DFT results

Task: estimate the r2SCAN meta-GGA result for Y3SbP2 (P-3m1).
Answer: bulk modulus 80 GPa

Task: estimate the r2SCAN meta-GGA result for hexagonal In3PdMg3Ge2 (P-62m, #189).
Answer: CIELAB lightness 83, CIE 1976 a* coordinate 5, b* -1 and colour coordinate C* (CIELAB) 6